Calculated properties

Crystal; Symmetry; Case; Functional; Remark; Result
Sr21Zn41Si3P40; P1; -; LAK; -; "mass per unit volume 4.35 g cm⁻³; energy relative to competing phases 14 meV/atom"
CsKCa6Ge2As2; P2/m; -; r2SCAN meta-GGA; -; atomic volume 34.0 Å³/atom
Pt5SnBi; I4/mmm; (001) surface; RPBE; on (001), nearest to Pt; "activation barrier Ea for dissociating gaseous O2 on the surface, calculated with the RPBE functional 0.36 eV; DFT-RPBE O2 dissociation barrier relative to the adsorbed molecule 0.44 eV; DFT-RPBE transition state energy for dissociative chemisorption of O2 0.36 eV; E_ads(dissociated O2, adjacent fragments, RPBE) -1.31 eV"
PbSnO3; R-3; (0001) surface; r2SCAN meta-GGA; -; surface formation energy 0.04 J/m2
Na2Si9P2; P-4m2; -; HSE06 hybrid DFT; -; calculated smallest valence-to-conduction band separation at the same k-point 0.33 eV
Ta6C2NCl6; P-31m; -; r2SCAN+rVV10; -; "mass per unit volume 8.77 g cm⁻³; cohesion energy 6.34 eV per atom; D(EF) 0.398 per eV per atom"
RaHfS3; Pnma; -; DD-r2SCANH with spin-orbit coupling; -; DD-r2SCANH minimum direct gap minus fundamental gap 0.03 eV
sodium magnesium aluminum telluride NaMg2AlTe4; P-42m; -; r2SCAN+rVV10; -; formation energy from the elements -0.86 eV per atom
potassium bismuth gold chloride K24Bi7AuCl48; P-1; -; HSEsol; -; formation energy from the elements -1.68 eV per atom
Ba3B2N4; P212121; neutral N vacancy; r2SCAN meta-GGA; -; net magnetic moment of the vacancy supercell relative to the pristine supercell 1 μB
MgMoN2; P-6m2; -; r2SCANh; -; magnetic moment 0.00 μB per atom
Co-Zn compound Co3Zn2; P41212; (101) slab; RPBE; -; "ΔE_H (RPBE) -0.35 eV; ΔE_N (RPBE) 0.03 eV; hydrogen adsorption energy minus nitrogen adsorption energy calculated with the RPBE functional -0.38 eV"
Os3Si4P3(211) slab; Im-3m; -; r2SCAN meta-GGA; -; surface formation energy 1.50 J/m2
Ir-Cu-Al compound Ir3CuAl4; Im-3m; (110) slab, slab: large; r2SCAN meta-GGA; -; F adsorption energy (r2SCAN) -0.93 eV
Mg-Au-Al compound MgAuAl; F-43m; -; r2SCAN meta-GGA; -; bulk modulus 85 GPa
CsInO2; I-42d; -; r2SCAN meta-GGA; -; bulk modulus 49 GPa